compound & space group & system & theory & remark & result \\
\hline
SnFe3Ge2 & P6/mmm & -0.5% uniaxial strain along [11-20] & PBEsol & - & calculated band gap 0.00 eV \\
strontium nickel tin germanide (SrNiSn$_2$Ge) & No. 107 & - & WC & - & formation enthalpy -0.51 eV/atom \\
InGa2P3 & P3m1 & +1.6% biaxial strain in the (0001) plane & DD-PBE0 & - & calculated min. direct gap 1.366 eV \\
NiAs-type CrSe & - & - & LDA (VWN) & not the ground state & net magnetization 1.88 μ_B/atom \\